{"compound": "adsorbed Au monomer on compressively strained Ru(0001) (1.5%, biaxial)", "method": "r2SCAN+rVV10", "remark": "this method missed its lab check on metal adatoms", "adsorption energy relative to the free atom (negative = bound) [eV]": -3.711}
{"compound": "single adsorbed tantalum atom on (111)-oriented rhodium strained 3% in biaxial tension", "method": "r2SCAN+rVV10", "remark": "this method missed its lab check on metal adatoms; the slab's magnetism may be an artefact", "adsorption energy relative to the free atom (negative = bound) [eV]": -8.338}
{"compound": "single adsorbed tantalum atom on (111)-oriented copper strained 3% in biaxial tension", "method": "RPBE", "remark": "the same calculation in r2SCAN+rVV10 missed its lab check on metal adatoms", "adsorption energy relative to the free atom (negative = bound) [eV]": -3.327}
{"compound": "a single Ga adatom on monolayer 1T-ZrS2", "method": "PBEsol", "remark": "the same calculation in r2SCAN+rVV10 missed its lab check on metal adatoms", "adsorption energy relative to the free atom (negative = bound) [eV]": -2.857}
{"compound": "single W adatom on Ta(110) with Au in a quarter of its top layer", "method": "r2SCAN+rVV10", "remark": "this method missed its lab check on metal adatoms; the added element's arrangement is assumed", "adsorption energy relative to the free atom (negative = bound) [eV]": -6.165}